Computed values

Ra3Ti2O7 (No. 139) was studied in r²SCAN, where its in-plane electron effective mass m*_ab equals 0.51 m_e. Within r2SCAN+U, EuUO3 (No. 62) is found to have an effective electron mass in the b direction of 1.4 m_e, a m_e* along a of 2.1 m_e and an effective mass of electrons along the crystallographic c axis of 2.6 m_e. Within r²SCAN, SrBiO(AsO4) (P-1) is found to have a conduction-band effective mass at 23° from [101] of 0.59 m_e, a conduction-band effective mass at 6° from [11−1] of 0.72 m_e and a conduction-band effective mass at 18° from [1−1−1] of 1.5 m_e. Ba2SiTe2Se2 (No. 11) was studied in r2SCAN+rVV10, where its electron effective mass at 2° from the c axis equals 0.33 m_e, its effective electron mass in the b direction equals 1.2 m_e and its electron mass in a direction 2° away from the perpendicular to the b–c plane equals 5.8 m_e. K5AgO2Te (No. 123) was studied in r2SCAN+rVV10, where its in-plane electron effective mass m*_ab equals 1.1 m_e and its effective mass of electrons along the crystallographic c axis equals 1.6 m_e. Within r²SCAN, KAgHfF6 (No. 149) is found to have an in-plane electron effective mass m*_ab of 0.67 m_e and an effective mass of electrons along the crystallographic c axis of 0.82 m_e. Within r²SCAN, A-type Dy2O3 is found to have an in-plane electron effective mass m*_ab of 0.74 m_e and an effective mass of electrons along the crystallographic c axis of 1.0 m_e. Mg2(Se2O5)(SeO3) (No. 2) was studied in r²SCAN, where its conduction-band effective mass at 16° from [110] equals 3.4 m_e, its electron mass in a direction 25° away from the perpendicular to the b–c plane equals 4.4 m_e and its electron effective mass at 17° from the c axis equals 13 m_e. Within r2SCAN+rVV10, Cs2B12I12 (No. 148) is found to have an in-plane electron effective mass m*_ab of 0.90 m_e and an effective mass of electrons along the crystallographic c axis of 4.2 m_e. Within r²SCAN, Ca6N2Se3 (R-3c) is found to have an in-plane electron effective mass m*_ab of 0.29 m_e and an effective mass of electrons along the crystallographic c axis of 0.43 m_e. Within r2SCAN+rVV10, Tl3LaY2Se6 (No. 12) is found to have a m_e* along a of 0.61 m_e, an effective electron mass in the b direction of 0.92 m_e and an effective mass of electrons along the ab-plane normal of 2.8 m_e. CsLaTe2 (R-3m) was studied in r2SCAN+rVV10, where its in-plane electron effective mass m*_ab equals 0.53 m_e and its effective mass of electrons along the crystallographic c axis equals 0.63 m_e. Within r2SCAN+rVV10, AgAlSiSe4 (No. 82) is found to have an in-plane electron effective mass m*_ab of 0.21 m_e and an effective mass of electrons along the crystallographic c axis of 0.56 m_e. Within r2SCAN+rVV10, HoSbBr6 (No. 5) is found to have a conduction-band effective mass at 3° from [101] of 0.74 m_e, an effective electron mass in the b direction of 3.6 m_e and an effective mass of electrons in the [10−1] direction of 4.6 m_e. Li4AgCl5 (No. 156) was studied in r²SCAN, where its in-plane electron effective mass m*_ab equals 0.57 m_e. Within r²SCAN, La2O2Se (I4/mmm) is found to have an in-plane electron effective mass m*_ab of 0.74 m_e and an effective mass of electrons along the crystallographic c axis of 23 m_e. Within r2SCAN+rVV10, Ba2HgSb2 (No. 36) is found to have an effective electron mass in the b direction of 0.10 m_e, an effective mass of electrons along the crystallographic c axis of 0.21 m_e and a m_e* along a of 0.23 m_e. Within r²SCAN, Cs2CaP4O12 (No. 82) is found to have an in-plane electron effective mass m*_ab of 0.52 m_e and an effective mass of electrons along the crystallographic c axis of 0.59 m_e. Na2CuBe2O4 (No. 12) was studied in r²SCAN, where its electron effective mass at 2° from the a axis equals 17 m_e and its effective electron mass in the b direction equals 20 m_e. Ba3Bi2O6 (P-1) was studied in r²SCAN, where its electron mass in a direction 11° away from the perpendicular to the b–c plane equals 1.6 m_e, its effective mass of electrons at an angle of 14° to the crystallographic b axis equals 4.7 m_e and its electron effective mass at 7° from the c axis equals 9.2 m_e. Within r²SCAN, Bi14MoO24 (No. 1) is found to have an electron effective mass along a direction 13° from the reciprocal axis c* of 0.83 m_e, a conduction-band effective mass at 13° from [1−10] of 1.4 m_e and a conduction-band effective mass at 6° from [110] of 3.0 m_e. Within r2SCAN+rVV10, C16H23NO8 (No. 1) is found to have a m_e* along a of 7.3 m_e. C12H24N10O8Zn (No. 2) was studied in r2SCAN+rVV10, where its conduction-band effective mass at 11° from [110] equals 3.7 m_e and its conduction-band effective mass at 7° from [1−10] equals 10 m_e. Cs2MnSe2 (No. 72) was studied in r2SCAN+rVV10, where its effective mass of electrons along the crystallographic c axis equals 0.39 m_e, its m_e* along a equals 0.41 m_e and its effective electron mass in the b direction equals 0.42 m_e. Within r²SCAN, TaO(PO4) (No. 9) is found to have a conduction-band effective mass at 3° from [101] of 0.48 m_e, a conduction-band effective mass at 3° from [10−1] of 1.4 m_e and an effective electron mass in the b direction of 6.6 m_e. Within r2SCAN+rVV10, SrAgScTe3 (No. 11) is found to have an effective electron mass in the b direction of 0.36 m_e, an electron effective mass at 4° from the a axis of 0.37 m_e and an electron effective mass along a direction 4° from the reciprocal axis c* of 3.4 m_e. Within r2SCAN+rVV10, Y2Sc4Se9 (P-3c1) is found to have an in-plane electron effective mass m*_ab of 1.8 m_e and an effective mass of electrons along the crystallographic c axis of 3.2 m_e. Within r2SCAN+rVV10, RbAuH (Cmmm) is found to have an effective electron mass in the b direction of 0.26 m_e, a m_e* along a of 0.48 m_e and an effective mass of electrons along the crystallographic c axis of 0.48 m_e. Within r2SCAN+rVV10, Tl2BeSiTe4 (No. 121) is found to have an in-plane electron effective mass m*_ab of 0.44 m_e and an effective mass of electrons along the crystallographic c axis of 0.45 m_e. CaCu2SiS4 (I-42m) was studied in r²SCAN, where its in-plane electron effective mass m*_ab equals 1.2 m_e and its effective mass of electrons along the crystallographic c axis equals 0.68 m_e. Within r²SCAN, CsCe(SeO4)2 (No. 147) is found to have an in-plane electron effective mass m*_ab of 11 m_e. Within r²SCAN, Be2Sn2As3P (C2) is found to have an electron effective mass at 2° from the c axis of 0.24 m_e, an effective electron mass in the b direction of 0.25 m_e and an electron mass in a direction 2° away from the perpendicular to the b–c plane of 1.5 m_e.